Calculated properties

Formula, Space group, Theory, Result
La3NSe3, Pnma, r²SCAN + SOC, r2SCAN band gap with spin-orbit coupling 1.48 eV
Sr6Au3Zn, P2_1/m, DFT-r2SCAN, ρλ product along the least favorable axis 55.0 ×10⁻¹⁶ Ω m²